Q: What does r2SCAN ΔSCF on r2SCAN+rVV10 geometries give for a C atom (bonded to 2 H, C and N; one of 3 alike) of intact adsorbed NEt3 on SiO2 (amorphous, dried, strained and exposed Si, free OH: 1.4/nm²) (adsorbate coverage of 0.69 per nm²) (remark: its lab check passed, but had no case like this; one small patch, and a learned potential made the glass; the surface is metastable, as it has a lower form)?
A: The C 1s core-level binding energy (CLBE, from the surface's pre-adsorption vacuum level, aligned to one measured peak) is 292.08 eV.